Simulation summary

[GGA-PBE] tetragonal RuPaSbAs (P4/nmm): atomic volume = 21 A^3/atom
[r²SCAN] tetragonal NbSiSb (P4/nmm): bulk modulus K = 142 GPa